Simulation summary

- BiCu (P63/mmc), (11-20) surface, 4.4 Å film: PBE vacuum work function 4.0 eV
- WSiC2 (Pmn21), (010) surface, 6.6 Å film: r2SCAN D(E) averaged from about 0.2 eV below to about 0.2 eV above EF 0.955 states/eV per atom